{"formula": "NaC₄O₃N₂H₄Br", "sg": "#15", "xc": "r2SCAN", "ΔE_f [eV atom⁻¹]": -0.74}
{"formula": "HgBe₃O₄", "sg": "#190", "xc": "r2SCAN+rVV10", "ΔE_f [eV atom⁻¹]": -2.17}
{"formula": "Nb₁₂Mn₃Sn", "sg": "#202", "xc": "r2SCAN", "ΔE_f [eV atom⁻¹]": -0.07}
{"formula": "Mn₃C₂N", "sg": "#187", "xc": "r2SCAN", "ΔE_f [eV atom⁻¹]": 0.11}